r2SCAN + T-matrix and Boltzmann transport predicts that C on B's site in cubic BAs in F-43m (charge +1, no free-carrier scattering, 1e20 defects/cm³) (remark: this method missed its lab check on dopants that give free carriers) has a lattice thermal conductivity at 200 K of 902 W/(m K), a lattice thermal conductivity at 400 K of 530 W/(m K) and a lattice thermal conductivity at 600 K of 333 W/(m K).
PBEsol (partly with r2SCAN force constants) + Boltzmann transport (3- and 4-phonon and isotope scattering) predicts that wurtzite ZnO in P63mc, no. 186 (isotropic average) (remark: not checked against measurements) has a lattice thermal conductivity at 200 K of 80.1 W/(m K), a lattice thermal conductivity at 300 K of 46.4 W/(m K), a lattice thermal conductivity at 400 K of 31.9 W/(m K) and a lattice thermal conductivity at 600 K of 18.7 W/(m K). In experiments on it, the thermal conductivity is 0.6 W/(cm K), or 60 W/(m K).
r2SCAN + T-matrix and Boltzmann transport gives Si on As's site in zinc-blende AlAs in F-43m (charge -1, no free-carrier scattering, 1e20 defects/cm³) (remark: this method missed its lab check on dopants that give free carriers; the defect's scattering is probably a little low) a lattice thermal conductivity at 200 K of 94.6 W/(m K), a lattice thermal conductivity at 400 K of 49.2 W/(m K) and a lattice thermal conductivity at 600 K of 32.3 W/(m K).
HSE06 (partly with r2SCAN force constants) + T-matrix and Boltzmann transport gives a Mg interstitial defect (Mg_i) in alpha-Al2O3 (q = +2, defect density 1×10²⁰ cm⁻³, without phonon-carrier scattering, orientational average) (remark: the same calculation in r2SCAN missed its lab check on dopants that give free carriers; the defect's scattering is probably a little low) a lattice thermal conductivity at 200 K of 53.6 W/(m K), a lattice thermal conductivity at 400 K of 22.2 W/(m K) and a lattice thermal conductivity at 600 K of 14.8 W/(m K).
HSE06 (partly with r2SCAN force constants) + T-matrix and Boltzmann transport gives I on C's site in 3C-SiC in F-43m (charge +3, no free-carrier scattering, 1e20 defects/cm³) (remark: the same calculation in r2SCAN missed its lab check on dopants that give free carriers; the defect's scattering is probably a little low; may not be converged in the phonon mesh; from a small supercell, whose images affect the defect strongly) a lattice thermal conductivity at 200 K of 217 W/(m K), a lattice thermal conductivity at 400 K of 145 W/(m K) and a lattice thermal conductivity at 600 K of 110 W/(m K).
r2SCAN + T-matrix and Boltzmann transport predicts that Co at the Al position (CoAl) in wurtzite AlN (defect conc. 1E20/cm³, zero charge, 4 unpaired e⁻, directional avg.) (remark: this method missed its lab check; leaves out scattering by the defect's spin or reorientation) has a lattice thermal conductivity at 200 K of 272 W/(m K), a lattice thermal conductivity at 400 K of 132 W/(m K) and a lattice thermal conductivity at 600 K of 90.2 W/(m K).
r2SCAN + T-matrix and Boltzmann transport gives Cu on Ga's site in zinc-blende GaAs in F-43m (charge -2, no free-carrier scattering, 1e20 defects/cm³) (remark: this method missed its lab check on dopants that give free carriers; the defect's scattering is probably a little low; the change in the bonds probably reaches beyond the atoms calculated) a lattice thermal conductivity at 200 K of 52.5 W/(m K), a lattice thermal conductivity at 400 K of 26.1 W/(m K) and a lattice thermal conductivity at 600 K of 17.1 W/(m K).
r2SCAN + T-matrix and Boltzmann transport predicts that Sr at the Ga position (SrGa) in hexagonal GaN (q = -1, defect density 1×10²⁰ cm⁻³, without phonon-carrier scattering, orientational average) (remark: this method missed its lab check on dopants that give free carriers; the defect's scattering is probably a little low) has a lattice thermal conductivity at 200 K of 134 W/(m K), a lattice thermal conductivity at 400 K of 80.7 W/(m K) and a lattice thermal conductivity at 600 K of 60.1 W/(m K).
HSE06 (partly with r2SCAN force constants) + T-matrix and Boltzmann transport predicts that Pb at the Si position (PbSi) in zinc-blende Ge0.5Si0.5 (modeled as ordered, uncharged defects at 1E20/cm³) (remark: the same calculation in r2SCAN missed its lab check; the real, disordered material conducts heat much less well) has a lattice thermal conductivity at 200 K of 54.1 W/(m K), a lattice thermal conductivity at 400 K of 34.9 W/(m K) and a lattice thermal conductivity at 600 K of 27.1 W/(m K).
PBEsol (partly with r2SCAN force constants) + T-matrix and Boltzmann transport gives Sb on Si's site in β-Si3N4 in P63/m (charge +1, no free-carrier scattering, 1e20 defects/cm³, averaged over directions) (remark: the same calculation in r2SCAN missed its lab check on dopants that give free carriers; the defect's scattering is probably a little low; may not be converged in the phonon mesh; this method makes the pure crystal's conductivity far too high) a lattice thermal conductivity at 200 K of 78.3 W/(m K), a lattice thermal conductivity at 400 K of 48.9 W/(m K) and a lattice thermal conductivity at 600 K of 36.1 W/(m K).
r2SCAN + T-matrix and Boltzmann transport predicts that Se at a substitutional site (SeC) in C in Fd-3m, no. 227 (q = +2, defect density 1×10²⁰ cm⁻³, without phonon-carrier scattering) (remark: this method missed its lab check on dopants that give free carriers) has a lattice thermal conductivity at 200 K of 897 W/(m K), a lattice thermal conductivity at 400 K of 514 W/(m K) and a lattice thermal conductivity at 600 K of 447 W/(m K).
r2SCAN + T-matrix and Boltzmann transport predicts that As on In's site in ZnInGaO4 in R3m (ordered model, charge +2, no free-carrier scattering, 1e20 defects/cm³, averaged over directions) (remark: this method missed its lab check on dopants that give free carriers; the defect's scattering is probably a little low; the real, disordered material conducts heat much less well) has a lattice thermal conductivity at 200 K of 35.0 W/(m K), a lattice thermal conductivity at 400 K of 15.4 W/(m K) and a lattice thermal conductivity at 600 K of 10.0 W/(m K).
HSE06 (partly with r2SCAN force constants) + T-matrix and Boltzmann transport gives La at the B position (LaB) in cubic BP (neutral, La relaxed off-center, defect concentration 1 × 10²⁰ cm⁻³) (remark: the same calculation in r2SCAN missed its lab check; from a small supercell, whose images affect the defect strongly; rough, as an atom is too loosely held to be harmonic; the force constants are rough) a lattice thermal conductivity at 200 K of 119 W/(m K), a lattice thermal conductivity at 400 K of 86.8 W/(m K) and a lattice thermal conductivity at 600 K of 71.0 W/(m K).